optB86b-vdW gives open-framework Si (Si24) (space group Cmcm) a total energy with respect to the I$\bar{4}$3m structure of -3.53 meV/atom.
PBE+D3 gives In (space group Im-3m) (remark: doubtful: it includes the strain energy of another functional's geometry) a total energy with respect to the I$\bar{4}$3m structure of 5.22 meV/atom.